First-principles data

r2SCAN molecular dynamics run on α-quartz SiO2(0001) with 9.7 F per nm², recoil ejection of O from the surface, O sitting 1.87 Å below the top atom, 2-fold coordinated to substrate Si, one run after a 12.62 eV kick straight out along the normal, lateral cell area 1.44 nm², 0 K finished: gain in potential energy (at 4.5 fs) = 2.18 eV, gain in potential energy (at 9.67 fs) = 5.15 eV, gain in potential energy (at 16.24 fs) = 7.76 eV, gain in potential energy (at 25.05 fs) = 8.88 eV, gain in potential energy (at 34.27 fs) = 9.96 eV, gain in potential energy (at 48.98 fs) = 10.77 eV
r2SCAN run on low-density amorphous InGaZnO4 (5.24 g/cm³), In atom (neighbours O at 2.02, 2.16, 2.20 and 2.38 Å; nearest metal In at 3.11 Å; 2.03 Å from the defect) with the most spin in its sphere at an O vacancy (charge +1; the missing O was bonded to 3 In and 1 Zn; nearest metals In at 1.6 Å, In at 2.0 Å, In at 2.8 Å, Zn at 2.8 Å and Zn at 3.3 Å) (remark: not checked against measurements; a learned potential made the glass; this method's Ga and In couplings were 30 to 70% too small in two measured radicals; the isotropic part lacks core polarization; this form is never the stable one in HSE06) finished: isotropic ¹¹⁵In hyperfine coupling = 1830 MHz, principal ¹¹⁵In hyperfine value (smallest in size) = 1764 MHz, principal ¹¹⁵In hyperfine value (middle in size) = 1766 MHz, principal ¹¹⁵In hyperfine value (largest in size) = 1960 MHz